Simulation summary

Q: What does PBEsol on rescaled r²SCAN geometries give for the S interstitial in Ru2Al3 (I4/mmm) (most stable site, S next to 2 Al and 4 Ru, S taken from H2S with release of H2) (remark: not checked against measurements)?
A: The solution energy E_sol excluding zero-point energy is 2.12 eV and the energy of solution corrected for zero-point vibrations using r2SCAN frequencies is 2.07 eV.

Task: estimate the r2SCAN meta-GGA result for an Ag atom dissolved interstitially in amorphous HfSiO4 (charge +1, Fermi level at mid-gap, mean over cells' lowest sites) (remark: not checked against measurements; a learned potential made the glass).
Answer: formation energy in the Ag-rich limit (bulk Ag reference) 0.65 eV and dissolution energy with respect to a free Ag atom -2.22 eV

Q: What does r²SCAN+rVV10 on r²SCAN geometries give for an Ru atom dissolved interstitially in amorphous GeO2 (charge +1, Fermi level at mid-gap, mean over cells' lowest sites) (remark: not checked against measurements; a learned potential made the glass)?
A: The formation energy in the Ru-rich limit (bulk Ru reference) is 2.11 eV and the dissolution energy with respect to a free Ru atom is -4.56 eV.

Q: What does r2SCAN meta-GGA give for an additional vanadium atom in the amorphous Ru70Ta30 matrix (relaxed from the largest voids, mean over sites) (remark: not checked against measurements; a learned potential made the glass)?
A: The formation energy in the V-rich limit (bulk V reference) is -0.45 eV.

Task: estimate the r2SCAN meta-GGA result for Au on Mo's site in MoN (Pnma) (rich limits set by the pure elements or spontaneous vacancies, ignoring other compounds) (remark: not checked against measurements; the perfect host can distort, which makes this less sure).
Answer: heat of solution of bulk gold at the Mo-rich limit 4.97 eV and heat of solution of bulk gold at the N-rich limit 3.95 eV

Q: What does optB86b-vdW on r²SCAN geometries give for Nb at a substitutional site in zirconium (P63/mmc) (remark: not checked against measurements)?
A: The Nb defect formation energy (reference: elemental bulk Nb) is 0.63 eV.

Q: What does optB86b-vdW on r²SCAN geometries give for Y on Al's site in TiAl3 (I4/mmm) (the lowest of the inequivalent sites) (remark: not checked against measurements)?
A: The defect formation energy of dissolved Y, chemical potentials fixed by bulk Y and bulk Al is 1.24 eV.

Q: What does r²SCAN+rVV10 give for one He atom in GeO2 with an amorphous structure (at one cell's lowest site, centred 3.1 Å from the nearest atom of the undisturbed glass, closest contact He to O 3.09 Å) (remark: not checked against measurements; a learned potential made the glass)?
A: The energy of solution from the gas phase (negative if energetically favourable) is -0.03 eV and the ZPE correction to the solution energy is 0.01 eV.

Task: estimate the optB86b-vdW on r²SCAN geometries result for a substitutional Ca impurity at the Nb site in niobium diboride (P6/mmm) (remark: not checked against measurements).
Answer: defect formation energy of dissolved Ca, chemical potentials fixed by bulk Ca and bulk Nb 0.73 eV

Q: What does r2SCAN meta-GGA give for a substitutional Mg impurity at the Ta site in tantalum carbide (Fm-3m) (remark: not checked against measurements)?
A: The defect formation energy of dissolved Mg, chemical potentials fixed by bulk Mg and bulk Ta is 1.13 eV.

Task: estimate the r2SCAN meta-GGA result for the Pt interstitial in Ta5N6 (P63/mcm) (remark: not checked against measurements; the ideal crystal is unstable in this method).
Answer: Pt defect formation energy (reference: elemental bulk Pt) 5.34 eV

Task: estimate the RPBE on r²SCAN geometries result for Ti on Al's site in V2AlC (P63/mmc) (remark: not checked against measurements).
Answer: defect formation energy of dissolved Ti, chemical potentials fixed by bulk Ti and bulk Al 0.55 eV

Task: estimate the RPBE on r²SCAN geometries result for Ge on Si's site in NbSi2 (P6222) (rich limits set by the pure elements or spontaneous vacancies, ignoring other compounds) (remark: not checked against measurements).
Answer: heat of solution of bulk germanium at the Nb-rich limit -0.35 eV and heat of solution of bulk germanium at the Si-rich limit 0.44 eV

Task: estimate the PBEsol on r²SCAN geometries result for Mg on W's site in W2C (P-31m) (rich limits set by the pure elements or spontaneous vacancies, ignoring other compounds) (remark: not checked against measurements).
Answer: heat of solution of bulk magnesium at the W-rich limit 0.30 eV and heat of solution of bulk magnesium at the C-rich limit 0.20 eV

Q: What does r2SCAN meta-GGA give for interstitial Na in V2N (P-31m) (remark: not checked against measurements)?
A: The Na defect formation energy (reference: elemental bulk Na) is 7.21 eV.

Q: What does PBEsol on r²SCAN geometries give for a substitutional Hf impurity at the Nb site in diniobium nitride (P-31m) (rich limits set by the pure elements or spontaneous vacancies, ignoring other compounds) (remark: not checked against measurements)?
A: The heat of solution of bulk hafnium at the Nb-rich limit is -0.57 eV and the heat of solution of bulk hafnium at the N-rich limit is -2.18 eV.

Q: What does RPBE on rescaled r²SCAN geometries give for the Cl interstitial in TiAlN2 (I41/amd) (most stable site, Cl taken from HCl with release of H2) (remark: not checked against measurements; the small cell strains the interstitial, raising its energy)?
A: The solution energy E_sol excluding zero-point energy is 8.15 eV and the energy of solution corrected for zero-point vibrations using r2SCAN frequencies is 8.17 eV.

Q: What does r2SCAN meta-GGA give for a substitutional Ge impurity at the Hf site in hafnium carbide (Fm-3m) (rich limits set by the pure elements or spontaneous vacancies, ignoring other compounds) (remark: not checked against measurements)?
A: The heat of solution of bulk germanium at the Hf-rich limit is 6.08 eV and the heat of solution of bulk germanium at the C-rich limit is 4.63 eV.

Q: What does RPBE on rescaled r²SCAN geometries give for N trapped at a vacancy of Ru in RuTi (Pm-3m) (N next to 1 Ru and 4 Ti, including the vacancy's formation, N taken from N2 gas, removed Ru referred to the pure element) (remark: not checked against measurements)?
A: The solution energy E_sol excluding zero-point energy is 1.10 eV and the energy of solution corrected for zero-point vibrations using r2SCAN frequencies is 1.13 eV.

Task: estimate the optB86b-vdW on r²SCAN geometries result for a substitutional Re impurity at the Ta site in tantalum nitride (P-62m) (the lowest of the inequivalent sites) (remark: not checked against measurements; may not be converged with the cell's size).
Answer: defect formation energy of dissolved Re, chemical potentials fixed by bulk Re and bulk Ta 3.16 eV

Q: What does r²SCAN+rVV10 on r²SCAN geometries give for W_i in a-SiN:H ([H] = 20 at.%) (charge +3, Fermi level at mid-gap, mean over cells' lowest sites) (remark: not checked against measurements; the glass is a bond-switching model; the glass settled further in some cells)?
A: The formation energy in the W-rich limit (bulk W reference) is 6.54 eV and the dissolution energy with respect to a free W atom is -1.82 eV.

Task: estimate the PBEsol on r²SCAN geometries result for an Co atom dissolved interstitially in amorphous MgAl2O4 (charge 0, mean over cells' lowest sites) (remark: not checked against measurements; a learned potential made the glass; an electronic state is unsure).
Answer: formation energy in the Co-rich limit (bulk Co reference) 3.37 eV and dissolution energy with respect to a free Co atom -2.45 eV

Task: estimate the PBEsol on r²SCAN geometries result for a substitutional K impurity at the Sc site in ScAl (Pm-3m) (rich limits set by the pure elements or spontaneous vacancies, ignoring other compounds) (remark: not checked against measurements; may not be converged with the cell's size).
Answer: heat of solution of bulk potassium at the Sc-rich limit 3.01 eV and heat of solution of bulk potassium at the Al-rich limit 2.08 eV

Q: What does r2SCAN meta-GGA give for the V_Mo–B complex in molybdenum phosphide (P-6m2) (B next to 3 P and 3 Mo, including the vacancy's formation, B taken from B2H6 with release of H2, removed Mo referred to the pure element) (remark: not checked against measurements)?
A: The solution energy E_sol excluding zero-point energy is 4.07 eV and the heat of solution with zero-point correction is 3.72 eV.

Task: estimate the PBE0-D3(BJ) on r²SCAN+rVV10 geometries result for one HF molecule in hydrogenated silicon-rich silicon nitride (SRN, a-SiN:H, H atomic fraction 13%) represented by Si52N56H16 (at one cell's lowest site, centred 2.06 Å from the nearest atom of the undisturbed glass, closest contact H to N 1.54 Å) (remark: not checked against measurements; the glass is a bond-switching model; for the intact gas, which may also react with the glass).
Answer: energy of solution from the gas phase (negative if energetically favourable) -0.28 eV

Task: estimate the PBEsol on rescaled r²SCAN geometries result for the O interstitial in niobium carbide (Fm-3m) (most stable site, O taken from O2 gas) (remark: not checked against measurements; the defect's cell may have distorted, which slightly raises its energy).
Answer: solution energy E_sol excluding zero-point energy 1.43 eV and energy of solution corrected for zero-point vibrations using r2SCAN frequencies 1.44 eV

Task: estimate the r²SCAN+rVV10 on r²SCAN geometries result for an additional Ir atom in phosphosilicate glass (PSG) containing one P atom for every eight Si atoms (charge +3, Fermi level at mid-gap, mean over cells' lowest sites) (remark: not checked against measurements; the glass is a bond-switching model).
Answer: formation energy in the Ir-rich limit (bulk Ir reference) 10.27 eV and dissolution energy with respect to a free Ir atom 2.69 eV

Q: What does PBEsol on r²SCAN geometries give for an Ca atom dissolved interstitially in amorphous La2Si2O7 (charge 0, mean over cells' lowest sites) (remark: not checked against measurements; a learned potential made the glass)?
A: The formation energy in the Ca-rich limit (bulk Ca reference) is -1.22 eV and the dissolution energy with respect to a free Ca atom is -3.33 eV.

Q: What does r²SCAN+rVV10 on rescaled r²SCAN geometries give for the V_N–P complex in zirconium nitride (Fm-3m) (P next to 6 Zr, including the vacancy's formation, P taken from P2 gas, removed N referred to the pure element) (remark: not checked against measurements)?
A: The solution energy E_sol excluding zero-point energy is 2.35 eV and the energy of solution corrected for zero-point vibrations using r2SCAN frequencies is 2.41 eV.

Task: estimate the RPBE on r²SCAN geometries result for Y on Ti's site in TiC (Fm-3m) (remark: not checked against measurements).
Answer: defect formation energy of dissolved Y, chemical potentials fixed by bulk Y and bulk Ti 3.22 eV

Task: estimate the DD-PBE0 on r²SCAN geometries result for an extra antimony atom in sp² amorphous BN (charge 0, mean over cells' lowest sites) (remark: not checked against measurements; the glass is a bond-switching model; the guest binds to a flaw of the glass in some cells; the glass settled further in some cells).
Answer: dissolution energy with respect to a free Sb atom -1.52 eV

Q: What does r2SCAN meta-GGA give for the V_Ru–Ar complex in ruthenium dioxide (P42/mnm) (Ar next to 6 O, including the vacancy's formation, Ar taken from Ar gas, removed Ru referred to the pure element) (remark: not checked against measurements; run without spin, though r2SCAN would give the crystal moments)?
A: The solution energy E_sol excluding zero-point energy is 7.44 eV and the heat of solution with zero-point correction is 7.49 eV.